Computed values

r2SCAN+rVV10 run on Bi3AsS6 (P21/m) finished: computed electronic band gap of an unsupported layer = 1.21 eV
r2SCAN+rVV10 run on FeTaSe3 (P21/m) finished: computed electronic band gap of an unsupported layer = 0.11 eV